[DFT-r2SCAN] BiNiIO6 [P-31c]: n(Bi 6s) per atom summed over filled states = 1.9, centroid of the occupied Bi 6s PDOS (E_VBM = 0) = -8.76 eV, n(Bi 6p) per atom summed over filled states = 1.1, centroid of the occupied Bi 6p PDOS (E_VBM = 0) = -5.00 eV, n(Ni 3d) per atom summed over filled states = 8.2, centroid of the occupied Ni 3d PDOS (E_VBM = 0) = -1.57 eV
[r2SCAN+U] MnNbMoO6 [P42nm]: n(Mn 3d) per atom summed over filled states = 5.1, centroid of the occupied Mn 3d PDOS (E_VBM = 0) = -2.74 eV, n(Nb 4d) per atom summed over filled states = 2.5, centroid of the occupied Nb 4d PDOS (E_VBM = 0) = -5.27 eV, n(Mo 4d) per atom summed over filled states = 3.5, centroid of the occupied Mo 4d PDOS (E_VBM = 0) = -4.75 eV
[DFT-r2SCAN] CeRh2Sn2 intermetallic [P4/nmm, #129]: n(Ce 5d) per atom summed over filled states = 2.0, occupied Ce 5d band centre relative to EF = -2.33 eV, n(Ce 4f) per atom summed over filled states = 1.2, occupied Ce 4f band centre relative to EF = -0.42 eV, n(Rh 4d) per atom summed over filled states = 8.5, occupied Rh 4d band centre relative to EF = -2.46 eV
[DFT-r2SCAN] Ti2Si2AsSe [P4mm]: n(Ti 3d) per atom summed over filled states = 3.0, occupied Ti 3d band centre relative to EF = -2.17 eV, n(Si 3p) per atom summed over filled states = 2.9, n(As 4s) per atom summed over filled states = 1.7, occupied As 4s band centre relative to EF = -10.80 eV, n(As 4p) per atom summed over filled states = 3.6
[r2SCAN+rVV10] Cs2KCa2Br7 [I4/mmm]: n(Cs 5p) per atom summed over filled states = 6.0, centroid of the occupied Cs 5p PDOS (E_VBM = 0) = -6.61 eV, n(K 3p) per atom summed over filled states = 6.0, centroid of the occupied K 3p PDOS (E_VBM = 0) = -12.55 eV, n(Br 4p) per atom summed over filled states = 5.8, centroid of the occupied Br 4p PDOS (E_VBM = 0) = -1.03 eV
[r2SCAN+rVV10] Ca4BiAsBr2 [P2/m, #10]: n(Bi 6s) per atom summed over filled states = 1.8, centroid of the occupied Bi 6s PDOS (E_VBM = 0) = -9.90 eV, n(Bi 6p) per atom summed over filled states = 5.0, centroid of the occupied Bi 6p PDOS (E_VBM = 0) = -1.18 eV, n(As 4s) per atom summed over filled states = 1.8, centroid of the occupied As 4s PDOS (E_VBM = 0) = -9.70 eV
[DFT-r2SCAN] CaPt4Tl intermetallic [F-43m, #216]: n(Pt 5d) per atom summed over filled states = 9.1, occupied Pt 5d band centre relative to EF = -3.08 eV, n(Tl 6s) per atom summed over filled states = 1.7, occupied Tl 6s band centre relative to EF = -5.93 eV, n(Tl 6p) per atom summed over filled states = 1.8, occupied Tl 6p band centre relative to EF = -3.93 eV
[DFT-r2SCAN] Sr2Ga [C2/m]: n(Ga 4s) per atom summed over filled states = 1.6, occupied Ga 4s band centre relative to EF = -5.75 eV, n(Ga 4p) per atom summed over filled states = 3.2, occupied Ga 4p band centre relative to EF = -1.17 eV
[r2SCAN+rVV10] K2TlRuCl6 (potassium thallium ruthenium chloride) [P-1, #2]: n(K 3p) per atom summed over filled states = 6.0, centroid of the occupied K 3p PDOS (E_VBM = 0) = -13.23 eV, n(Tl 6s) per atom summed over filled states = 1.9, centroid of the occupied Tl 6s PDOS (E_VBM = 0) = -4.21 eV, n(Tl 6p) per atom summed over filled states = 0.8, n(Ru 4d) per atom summed over filled states = 6.6
[r2SCAN+rVV10] Ca2Zr2BiSb (calcium zirconium bismuth antimonide) [P4mm, #99]: n(Zr 4d) per atom summed over filled states = 3.3, occupied Zr 4d band centre relative to EF = -1.25 eV, n(Bi 6s) per atom summed over filled states = 1.7, occupied Bi 6s band centre relative to EF = -11.30 eV, n(Bi 6p) per atom summed over filled states = 4.4, occupied Bi 6p band centre relative to EF = -2.85 eV
[DFT-r2SCAN] YCo4B4 (yttrium cobalt boride) [P4_2/n, #86]: n(Y 4d) per atom summed over filled states = 2.0, occupied Y 4d band centre relative to EF = -3.77 eV, n(Co 3d) per atom summed over filled states = 7.8, occupied Co 3d band centre relative to EF = -2.48 eV, n(B 2p) per atom summed over filled states = 2.6, occupied B 2p band centre relative to EF = -4.61 eV
[DFT-r2SCAN] Ba2Pt6AlSi (barium platinum aluminum silicide) [R-3m, #166]: n(Ba 5p) per atom summed over filled states = 6.0, occupied Ba 5p band centre relative to EF = -13.54 eV, n(Pt 5d) per atom summed over filled states = 9.2, occupied Pt 5d band centre relative to EF = -3.26 eV, n(Al 3p) per atom summed over filled states = 2.4, occupied Al 3p band centre relative to EF = -3.36 eV
[r2SCAN+rVV10] Rb2Hg2PdBr2Cl6 [C2/m, #12]: n(Rb 4p) per atom summed over filled states = 6.0, centroid of the occupied Rb 4p PDOS (E_VBM = 0) = -9.33 eV, n(Hg 5d) per atom summed over filled states = 9.9, centroid of the occupied Hg 5d PDOS (E_VBM = 0) = -6.13 eV, n(Pd 4d) per atom summed over filled states = 8.8, centroid of the occupied Pd 4d PDOS (E_VBM = 0) = -1.39 eV
[DFT-r2SCAN] CoIn2 intermetallic [P-1, #2]: n(Co 3d) per atom summed over filled states = 7.9, occupied Co 3d band centre relative to EF = -2.15 eV, n(In 5s) per atom summed over filled states = 1.2, occupied In 5s band centre relative to EF = -5.47 eV, n(In 5p) per atom summed over filled states = 2.1, occupied In 5p band centre relative to EF = -3.78 eV
[DFT-r2SCAN] PaSbH2 [R-3m, #166]: n(Pa 6d) per atom summed over filled states = 3.0, n(Pa 5f) per atom summed over filled states = 1.7, centroid of the occupied Pa 5f PDOS (E_VBM = 0) = -1.40 eV, n(Sb 5s) per atom summed over filled states = 1.4, centroid of the occupied Sb 5s PDOS (E_VBM = 0) = -8.72 eV, n(Sb 5p) per atom summed over filled states = 3.2
[r2SCAN+rVV10] KTlSn2Cl6 [C2/c]: n(K 3p) per atom summed over filled states = 6.0, centroid of the occupied K 3p PDOS (E_VBM = 0) = -12.22 eV, n(Tl 6s) per atom summed over filled states = 2.0, centroid of the occupied Tl 6s PDOS (E_VBM = 0) = -3.29 eV, n(Tl 6p) per atom summed over filled states = 0.8, n(Sn 5s) per atom summed over filled states = 1.9
[r2SCAN+rVV10] Cd2AsCl2 [P2_1/c, #14]: n(Cl 3p) per atom summed over filled states = 5.7, centroid of the occupied Cl 3p PDOS (E_VBM = 0) = -3.69 eV
[DFT-r2SCAN] MgNiIn5 intermetallic [P4/mmm, #123]: n(Ni 3d) per atom summed over filled states = 8.9, occupied Ni 3d band centre relative to EF = -1.90 eV, n(In 5s) per atom summed over filled states = 1.2, occupied In 5s band centre relative to EF = -5.51 eV, n(In 5p) per atom summed over filled states = 2.1, occupied In 5p band centre relative to EF = -3.62 eV
[r2SCAN+rVV10] C2H8Br3CuNO [P-1]: n(N 2p) per atom summed over filled states = 3.9, centroid of the occupied N 2p PDOS (E_VBM = 0) = -8.11 eV, n(H 1s) per atom summed over filled states = 0.6, centroid of the occupied H 1s PDOS (E_VBM = 0) = -6.47 eV, n(Cu 3d) per atom summed over filled states = 9.5, centroid of the occupied Cu 3d PDOS (E_VBM = 0) = -2.06 eV
[DFT-r2SCAN] Sc2Ti3TaN6 (scandium titanium tantalum nitride) [C2/m, #12]: n(N 2p) per atom summed over filled states = 4.2, occupied N 2p band centre relative to EF = -5.33 eV
[r2SCAN+rVV10] Li2USn3Se6 [C2/m]: n(Se 4p) per atom summed over filled states = 4.6, centroid of the occupied Se 4p PDOS (E_VBM = 0) = -3.17 eV
[r2SCAN+U] Mn3CrP6Te2O24 [P1, #1]: n(Te 5s) per atom summed over filled states = 1.5, centroid of the occupied Te 5s PDOS (E_VBM = 0) = -9.83 eV, n(Te 5p) per atom summed over filled states = 1.8, centroid of the occupied Te 5p PDOS (E_VBM = 0) = -6.49 eV, n(O 2p) per atom summed over filled states = 5.0, centroid of the occupied O 2p PDOS (E_VBM = 0) = -3.98 eV
[DFT-r2SCAN] KPtNpS3 (potassium platinum neptunium sulfide) [Cmcm, #63]: n(K 3p) per atom summed over filled states = 6.0, occupied K 3p band centre relative to EF = -13.97 eV, n(Pt 5d) per atom summed over filled states = 8.7, occupied Pt 5d band centre relative to EF = -3.21 eV, n(Np 6d) per atom summed over filled states = 2.5, n(Np 5f) per atom summed over filled states = 4.0
[r2SCAN+rVV10] C16H12Cl2O4 [P-1, #2]: n(C 2p) per atom summed over filled states = 2.7, centroid of the occupied C 2p PDOS (E_VBM = 0) = -4.58 eV, n(H 1s) per atom summed over filled states = 0.7, centroid of the occupied H 1s PDOS (E_VBM = 0) = -5.27 eV, n(O 2p) per atom summed over filled states = 4.5, centroid of the occupied O 2p PDOS (E_VBM = 0) = -3.51 eV
[DFT-r2SCAN] BaIrGe (barium iridium germanide) [P2_13, #198]: n(Ge 4p) per atom summed over filled states = 3.1, occupied Ge 4p band centre relative to EF = -2.94 eV
[r2SCAN+rVV10] NaIn5I6 (sodium indium iodide) [C2/m, #12]: n(In 5s) per atom summed over filled states = 1.9, centroid of the occupied In 5s PDOS (E_VBM = 0) = -3.27 eV, n(In 5p) per atom summed over filled states = 1.0, n(I 5p) per atom summed over filled states = 5.3, centroid of the occupied I 5p PDOS (E_VBM = 0) = -2.70 eV
[r2SCAN+rVV10] KHC5O4S2 [P2_1/c, #14]: n(K 3p) per atom summed over filled states = 6.0, centroid of the occupied K 3p PDOS (E_VBM = 0) = -13.17 eV, n(H 1s) per atom summed over filled states = 0.4, centroid of the occupied H 1s PDOS (E_VBM = 0) = -10.58 eV, n(C 2p) per atom summed over filled states = 2.1, centroid of the occupied C 2p PDOS (E_VBM = 0) = -6.65 eV
[r2SCAN+rVV10] BaGd2Te4 [Pnma]: n(Ba 5p) per atom summed over filled states = 6.0, centroid of the occupied Ba 5p PDOS (E_VBM = 0) = -13.25 eV, n(Gd 5d) per atom summed over filled states = 1.9, n(Gd 4f) per atom summed over filled states = 7.1, centroid of the occupied Gd 4f PDOS (E_VBM = 0) = -5.26 eV, n(Te 5s) per atom summed over filled states = 1.7
[r2SCAN+rVV10] MgCd3Cl8 [R-3m]: n(Cd 4d) per atom summed over filled states = 10, centroid of the occupied Cd 4d PDOS (E_VBM = 0) = -6.43 eV, n(Cl 3p) per atom summed over filled states = 5.7, centroid of the occupied Cl 3p PDOS (E_VBM = 0) = -1.47 eV
[DFT-r2SCAN] EuRh2Ge2 (europium rhodium germanide) [I4/mmm, #139]: n(Eu 5d) per atom summed over filled states = 1.7, occupied Eu 5d band centre relative to EF = -3.69 eV, n(Eu 4f) per atom summed over filled states = 6.8, occupied Eu 4f band centre relative to EF = -0.39 eV, n(Rh 4d) per atom summed over filled states = 8.3, occupied Rh 4d band centre relative to EF = -3.04 eV
[DFT-r2SCAN] LaY2Ni2 intermetallic [C2/c, #15]: n(Ni 3d) per atom summed over filled states = 8.9, occupied Ni 3d band centre relative to EF = -2.02 eV
[DFT-r2SCAN] CdCrSnS4 (cadmium chromium tin sulfide) [Imma, #74]: n(Sn 5p) per atom summed over filled states = 1.8, n(S 3p) per atom summed over filled states = 4.8, occupied S 3p band centre relative to EF = -4.22 eV